| compound | space group | case | theory | remark | result |
|---|---|---|---|---|---|
| α-quartz SiO2 | P3221 | As on Si's site next to Hf on Si's site, in its lowest form at each charge | DFT-r2SCAN | not checked against measurements | P_min (q = +1, EF at VBM), lowest principal value of the elastic dipole tensor Pij (P > 0 for expansion) -1.7 eV; intermediate principal value of the elastic dipole tensor (positive = expansive) for charge state +1, Fermi level at the VBM 4.8 eV; highest principal component of the elastic dipole tensor, P_max (charge state +1, Fermi level at the valence band maximum, positive for expansion of the host) 9.3 eV |
| monoclinic zirconium(IV) oxide | - | Ge-La pair (Ge_{Zr}–La_{Zr}), in its lowest form at each charge | DD-r2SCAN | the pair may not be bound; not checked against measurements | P_min (q = -3, EF at VBM), lowest principal value of the elastic dipole tensor Pij (P > 0 for expansion) 26.4 eV; intermediate principal value of the elastic dipole tensor (positive = expansive) for charge state -3, Fermi level at the VBM 32.3 eV; highest principal component of the elastic dipole tensor, P_max (charge state -3, Fermi level at the valence band maximum, positive for expansion of the host) 41.4 eV |
| bixbyite diindium trioxide | Ia-3 | N-W pair (N_{O}–W_{In}), in its lowest form at each charge | DFT-r2SCAN | the pair may not be bound; not checked against measurements | P_min (q = +4, EF at VBM), lowest principal value of the elastic dipole tensor Pij (P > 0 for expansion) 5.9 eV; intermediate principal value of the elastic dipole tensor (positive = expansive) for charge state +4, Fermi level at the VBM 10.6 eV; highest principal component of the elastic dipole tensor, P_max (charge state +4, Fermi level at the valence band maximum, positive for expansion of the host) 11.7 eV |
| 4H-carborundum | P63mc | Ti-O pair (Ti_{Si}–O_{i}), in its lowest form at each charge | DFT-HSE06 | not checked against measurements | minimum principal component of the elastic dipole tensor for q = 0 (positive = expansive) 12.6 eV; intermediate eigenvalue of the elastic dipole tensor in charge state 0 (positive for lattice expansion) 16.4 eV; largest eigenvalue of the defect force-dipole tensor at charge 0 (positive when the defect expands the lattice) 35.3 eV |
| rhombohedral LaAlO3 | R-3c | Zn on Al's site, in its lowest form at each charge | DFT-r2SCAN | rough, as the host's stress is far from linear; not checked against measurements | P_min (q = -1, EF at VBM), lowest principal value of the elastic dipole tensor Pij (P > 0 for expansion) 10.6 eV; intermediate principal value of the elastic dipole tensor (positive = expansive) for charge state -1, Fermi level at the VBM 12.1 eV; highest principal component of the elastic dipole tensor, P_max (charge state -1, Fermi level at the valence band maximum, positive for expansion of the host) 12.1 eV |
| zirconium(IV) silicate (ZrSiO4) | I41/amd | F-N pair (F_{O}–N_{O}), in its lowest form at each charge | DD-r2SCAN | the supercell may bias an open shell's anisotropy; not checked against measurements | P_min (q = +1, EF at VBM), lowest principal value of the elastic dipole tensor Pij (P > 0 for expansion) -0.2 eV; intermediate principal value of the elastic dipole tensor (positive = expansive) for charge state +1, Fermi level at the VBM 6.0 eV; highest principal component of the elastic dipole tensor, P_max (charge state +1, Fermi level at the valence band maximum, positive for expansion of the host) 11.4 eV |
| zincblende gallium(III) antimonide | F-43m | Ga-Te pair (Ga_{Sb}–Te_{Sb}), in its lowest form at each charge | DFT-HSE06 | not checked against measurements | P_min (q = -1, EF at VBM), lowest principal value of the elastic dipole tensor Pij (P > 0 for expansion) -1.6 eV; intermediate principal value of the elastic dipole tensor (positive = expansive) for charge state -1, Fermi level at the VBM -1.4 eV; highest principal component of the elastic dipole tensor, P_max (charge state -1, Fermi level at the valence band maximum, positive for expansion of the host) -0.9 eV |
| zincblende zinc monosulfide | - | sulfur–zinc divacancy (Vac_{S}–Vac_{Zn}), in its lowest form at each charge | DD-r2SCAN | not checked against measurements | minimum principal component of the elastic dipole tensor for q = 0 (positive = expansive) 0.4 eV; intermediate eigenvalue of the elastic dipole tensor in charge state 0 (positive for lattice expansion) 2.8 eV; largest eigenvalue of the defect force-dipole tensor at charge 0 (positive when the defect expands the lattice) 2.8 eV |